Compound	Symmetry	System	Functional	Remark	Result
3C-SiC (F-43m) with N on 3.7% of the Si sites (1.8×10²¹ cm⁻³)	-	periodic array of neutral dopants, at the undoped r2SCAN lattice, site symmetry 3m, no spin-orbit coupling	HSE06 on r2SCAN geometries	not checked against measurements; the valence band edge is ill-defined	theoretical mean in-gap impurity-band position ⟨E<sub>IB</sub>⟩ − E<sub>VBM</sub> (majority spin) 0.96 eV; theoretical lowest energy of the dopant-induced majority-spin band in the gap, referenced to the top of the valence band 0.54 eV; theoretical upper limit of the majority-spin band of impurity gap states above the valence-band maximum (VBM) 1.30 eV; occupied fraction of the impurity-derived majority-spin gap states 100 %; degree of localisation on N of the majority-spin impurity band in the gap 34 %; weight of the majority-spin in-gap impurity band on the neighbors of N 33 %
the gas-phase dissociative electron attachment e⁻ + Zr(iPr)(OMe)3 → Zr(OMe)3⁻ + iPr	-	-	r2SCAN-D4//ωB97X-D3(BJ)	not checked against measurements	thermochemical onset at 0 K 2.23 eV
Rh (single atom) / free-standing pristine 1L 1T-HfSe<sub>2</sub>	-	at the transition state for passing through	r2SCAN+rVV10	-	out-of-plane distance from the centre plane of the sheet 0.00 angstrom; electrons lost by Rh according to Bader charge analysis -0.35 e; atomic moment of rhodium by Hirshfeld analysis 0.58 Bohr magnetons; total spin moment M<sub>tot</sub> 1 Bohr magnetons; d<sub>min</sub>(Rh–Hf) 2.47 angstrom; d<sub>min</sub>(Rh–Se) 2.51 angstrom
the gas-phase dissociative ionization e⁻ + Sn(tBu) → Sn + tBu⁺ + 2 e⁻	-	-	ωB97M-V//ωB97X-D3(BJ)	not checked against measurements; an atom's spin-orbit lowering may be too small	thermochemical onset at 0 K 8.37 eV
Si-Cl cleavage by HF(aq) in SiCl(OH)<sub>2</sub>-Cl	-	3 further explicit waters, etchant at 1 mol/L, associative path	PBE0-D3(BJ)/SMD//B3LYP-D4	this method missed its lab check	ΔG‡(25 °C, largest rise from reactants or any earlier minimum) 47.0 kJ/mol; log10(k<sub>Eyring</sub>/s⁻¹) per bond at 25 °C with 1 mol/L etchant 4.6
gas-phase ion-pair formation e⁻ + YHEt2 → YHEt⁺ (rearranged) + C2H5⁻ + e⁻	-	-	r2SCAN-D4//ωB97X-D3(BJ)	not checked against measurements	thermochemical onset at 0 K 8.58 eV
clean (111) surface of copper	-	RuO4 adsorbed on a full inhibitor layer of acetic acid (bound by AcOH → C2H3O2* + ½ H2; 6.7 per nm²), 1.48 nm² cell	rev-vdW-DF2//r2SCAN+rVV10	not checked against measurements; the adsorbed precursor is ionized, so this holds only at about one per cell	E<sub>ads</sub> of the molecule (negative = bound) -0.73 eV
Zr-substituted anatase TiO<sub>2</sub> (1 Zr on Ti sites per 8 formula units)	-	(001) film at +2% biaxial strain, space group P2, the ideal anatase cell's axes a ≤ b	r2SCAN+rVV10	not checked against measurements; includes local shifts around the defects	mean polar displacement Δ_Ti along a 0.008 angstrom; average polar displacement of Ti along b 0.008 angstrom; polar displacement parallel to c averaged over titanium sites 0.000 angstrom
interstitial O<sub>2</sub> molecule in a-InGaZnO of composition In:Ga:Zn = 2:1:2	-	at a site beside a void where it rests at charge 0 as a triplet O2 molecule, with O bonded to In at 2.57 Å, and O bonded to no metal, Fermi level at the conduction band minimum, against O2 gas	DD-PBE0	a learned potential made the glass; not checked against measurements, and a related check on crystals missed; without dispersion; one site in one model	defect formation energy, q = 0 0.98 eV; defect formation energy, q = -1 -0.20 eV; defect formation energy, q = -2 -0.88 eV
free-standing (011) slab of polar orthorhombic (Pca21) HfO<sub>2</sub> with 7 cation layers	-	polar axis c, bare	r2SCAN on r2SCAN+rVV10 geometries	not checked against measurements; it may have no barrier to the lower form; only metastable	vacuum level difference between the polar faces (positive minus negative) -2.07 eV
an O vacancy with added 2 F near the interface of amorphous HfO2 on amorphous InGaZn4O7	-	0.6 Å into the amorphous InGaZn4O7 from interface 1	r2SCAN meta-GGA	one site in one model; not checked against measurements	E<sub>b</sub> relative to 2 free F atoms (positive if bound), at fixed charge q = 0 10.64 eV
Ti at the Σ9 (114)[1-10] symmetric tilt grain boundary in bcc Mo	-	substituting for Mo, 4.75 solute atoms per nm²	r2SCAN meta-GGA	-	closest Ti-Mo approach 2.68 angstrom; titanium solute charge by Bader partitioning 1.31 e; increase in normal expansion over the pure, solute-free grain boundary 0.04 angstrom
gaseous ScCl3(CO)	-	name: carbonyltrichloroscandium	ωB97M-V//ωB97X-D3(BJ)	-	change in cation energy upon geometry optimization from the neutral structure -0.76 eV; energy change of the anion on relaxation from the neutral geometry -0.76 eV
Co at the Cu(111)‖3C-SiC(111) coincidence interface, SiC being Si-terminated	-	one solute atom per 0.72 nm², matched at 13:9 surface cells, rotated by 13.9°, SiC strained by -1.4% and -1.4%	r2SCAN meta-GGA	this method missed its lab check; an idealized interface, with no sites tried inside the SiC; the conductor would break within itself first	Rice-Wang strengthening energy per solute atom (positive = strengthening, negative = embrittling), solute remaining on the Cu surface 0.27 eV; ΔW<sub>sep</sub> per unit area, solute staying with the Cu slab on separation 0.06 J m-2
CH<sub>3</sub>CH<sub>2</sub>OH(ads) → CH<sub>3</sub>CHOH(ads) + H(ads) on the Rh(111) surface	-	-	RPBE//rev-vdW-DF2	-	activation barrier relative to the adsorbed reactant 0.73 eV; energy of the activated complex relative to the reactant in the gas phase 0.78 eV
reaction Mo((CH3)3CN)* → Mo(CH3C(CH2)(CH3)N)* + H* on Si-terminated hexagonal MoSi2(10-11)	-	-	harmonic transition-state theory on RPBE//rev-vdW-DF2	-	200 °C forward rate constant, log10(k/s⁻¹) -7.9; 300 °C forward rate constant, log10(k/s⁻¹) -4.4; 400 °C forward rate constant, log10(k/s⁻¹) -1.9; log₁₀(k_−1/s⁻¹), reverse step, per site with θ = 1 for each reacting adsorbate, T = 300 °C -4.9
SrIrIn4	Pmma	r2SCAN structure, axes b < c < a	r2SCAN + Boltzmann transport with a constant mean free path	this method missed its lab check	1/(e·abs(mean R<sub>H</sub>)) at 295 K 0.787 ×10²² cm⁻³; μ<sub>H</sub>(295 K) per nm of mean free path 2.62 cm²/(V s)
gas-phase reaction HfF4(OH2) → HfF4 + H2O	-	-	PBE0-D3(BJ)	not checked against measurements	BDE at 298 K 67.1 kJ/mol; entropy of reaction, ΔS<sub>rxn</sub> (T = 298 K, P = 1 bar) 118 J/(mol K)
a-InGaZnO (In:Ga:Zn = 4:2:3)	-	O atom (neighbours Zn at 1.89 Å (which has 4 O), Zn at 2.02 Å (4 O), In at 2.04 Å (5 O), Zn at 2.14 Å (4 O)), defect-free, quenched sample 4, 1 eV broadening, energy scale calibrated to ZnO's measured peak	r2SCAN with a full core hole	not checked against measurements; a learned potential made the glass	peak absorption cross section at the oxygen K edge (1st peak out of 3) 0.84 Mb; O K-edge absorption cross section at the 2nd of 3 peaks 0.91 Mb; O K-edge absorption cross section at the 3rd of 3 peaks 0.58 Mb
in-plane P_S + V_S pair in a suspended 2H-MoS<sub>2</sub> monolayer	-	-	r2SCAN+rVV10	not checked against measurements	formation energy when neutral (from black P and α-S) 4.90 eV
a-InGaZnO (In:Ga:Zn = 1:3:6)	-	7 In atoms, defect-free, quenched sample 4	r2SCAN meta-GGA	not checked against measurements; a learned potential made the glass	initial-state In 1s XPS shift (std. dev. over atoms) 0.24 eV; most negative initial-state In 1s XPS chemical shift from the mean binding energy -0.32 eV; initial-state E<sub>B</sub>,max − ⟨E<sub>B</sub>⟩ for the In 1s level of these atoms 0.45 eV
CHOH(ads) → HCO(ads) + H(ads) on the Ru(10-11) surface	-	-	RPBE//rev-vdW-DF2	-	activation barrier relative to the adsorbed reactant 0.76 eV
a 6-atom Ta cluster on Si(111), with one CH3 on each top Si atom	-	lowest form found, unreacted with the surface	r2SCAN+rVV10	this method missed its lab check; rests on an intact structure that is metastable against reacting with the surface	splitting energy into 4-atom + 2-atom adsorbed clusters 7.59 eV; splitting energy into 3-atom + 3-atom adsorbed clusters 7.31 eV
alpha-quartz silica	-	interstitial H adjacent to Mg substituting for Si, net spin 0 μB at charge +1 and 1 μB at charge 0, in a metastable form at charge 0	HISS	it has rearranged away from the named sites; a lower electronic state was found; one vibration describes it poorly; such barriers missed their lab check, and real ones can be far lower	Marcus-theory energy barrier to electron capture, initial charge +1 0.21 eV; classical hole capture barrier at charge 0 from the configuration coordinate diagram 0.46 eV; E<sub>b</sub> (Marcus), hole capture, q = 0 0.28 eV